First-principles data

Within r2SCAN, InMo2O6 (C2/m) is found to have a density of 6.34 g/cm³, a cohesive energy of 5.44 eV/atom and a states at Fermi level of 0.244 per eV per atom. ZrReSi (P-62m) was studied in r2SCAN, where its density equals 10.56 g/cm³, its cohesive energy equals 6.80 eV/atom and its states at Fermi level equals 0.24 per eV per atom. In the lab, La2TiO5 (Pnma) shows a density of 5.5 g/cm³. La2TiO5 (C2/m) was studied in r2SCAN, where its density equals 5.61 g/cm³ and its cohesive energy equals 6.98 eV/atom. Experimentally, CoGe (Ni3Sn4 type, C2/m) has a density of 8.24 g/cm³ (pycnometric). Within r2SCAN, monoclinic CoGe (non-spin-polarized) is found to have a density of 8.43 g/cm³, a cohesive energy of 4.35 eV/atom and a states at Fermi level of 0.482 per eV per atom. Within r2SCAN, CuCo2O4 (I41/amd) is found to have a density of 6.35 g/cm³, an energy above competing phases of -8 meV/atom and a cohesive energy of 4.72 eV/atom. BiGeS4 (P21212) was studied in r2SCAN+rVV10, where its density equals 4.45 g/cm³, its energy above competing phases equals 33 meV/atom and its cohesive energy equals 3.51 eV/atom. Mo2Be17 (P6_3/mmc) was studied in r2SCAN, where its density equals 3.54 g/cm³, its energy above competing phases equals 10 meV/atom, its cohesive energy equals 4.14 eV/atom and its states at Fermi level equals 0.22 per eV per atom. BaCaS2 (Pmmn) was studied in r2SCAN, where its density equals 3.57 g/cm³, its energy above competing phases equals 63 meV/atom and its cohesive energy equals 4.89 eV/atom. Within r2SCAN+rVV10, Sc4Sb2S9 (C2/m) is found to have a density of 3.43 g/cm³ and a cohesive energy of 4.89 eV/atom. Within r2SCAN, WSiB (P6_3mc) is found to have a density of 10.23 g/cm³, an energy above competing phases of 263 meV/atom, a cohesive energy of 6.35 eV/atom and a states at Fermi level of 0.27 per eV per atom. Experimentally, CuInSe2 (I-42d) has a density of 5.77 g/cm³ (chalcopyrite) and a cohesive energy of 3.239 eV per atom (mass spectrometry). Within r2SCAN+rVV10, chalcopyrite CuInSe2 is found to have a density of 5.77 g/cm³, an energy above competing phases of -33 meV/atom, a cohesive energy of 3.58 eV/atom and a states at Fermi level of 0.00 per eV per atom. Y2MoO5(O2) (P2_1) was studied in r2SCAN+rVV10, where its density equals 5.05 g/cm³, its energy above competing phases equals 87 meV/atom and its cohesive energy equals 6.32 eV/atom. In the lab, V2O5 (orthorhombic, Pmmn) shows a cohesive energy of 3802 kJ/mol (atomization energy at 0 K). In the lab, V2O5 (α, Pmmn) shows a density of 3.4 g/cm³. V2O5 (Cm) was studied in r2SCAN+rVV10, where its density equals 3.44 g/cm³, its energy above competing phases equals 41 meV/atom and its cohesive energy equals 5.88 eV/atom. Within r2SCAN+U, CaSmNiFeO6 (Pc) is found to have a density of 6.13 g/cm³ and an energy above competing phases of -2 meV/atom. Ga3C (C2) was studied in r2SCAN, where its density equals 5.50 g/cm³, its energy above competing phases equals 30 meV/atom, its cohesive energy equals 4.00 eV/atom and its states at Fermi level equals 0.14 per eV per atom. TcMn6Os (P-6m2) was studied in PBEsol, where its density equals 11.37 g/cm³ and its states at Fermi level equals 1.20 per eV per atom.